Within transition-state theory on rev-vdW-DF2//r2SCAN+rVV10, the reaction Si2H6(g) + H* → SiH3* + SiH4(g) (exchange with a surface group; the molecule's Si atom gives one of its own H atoms to the leaving group, and takes the surface's) at a surface Ge atom on hydrogen-passivated germanium (111) surface (in-plane supercell area 1.25 nm²) (remark: not checked against measurements; a higher saddle may lie on the way) is found to have a log10 of the rate of crossing the barrier in s⁻¹ (from the gas at 1 Torr, per free site, 300 °C) of -10.1, a log10 of the rate of crossing the barrier in s⁻¹ (from the gas at 1 Torr, per free site, 400 °C) of -8.2, a log10 of the rate of crossing the barrier in s⁻¹ (from the gas at 1 Torr, per free site, 500 °C) of -6.7, a log10 of the rate constant of crossing the barrier in s⁻¹ (from the adsorbed state, 300 °C) of -1.9 and a log10 of the rate constant of crossing the barrier in s⁻¹ (from the adsorbed state, 400 °C) of 0.2.

Within BEEF-vdW on rev-vdW-DF2 geometries, an ordered monolayer of the sulfonic acid C4H10O3S (R-SO3H → RSO3* + ½ H2, R = butyl) on bare Co(0001) surface (3.17 molecules/nm², 1 per cell) (remark: not checked against measurements) is found to have a reaction energy per molecule (from the uncoated surface and the gas, negative if favourable) of -1.07 eV and a work function of the uncoated surface of 5.14 eV.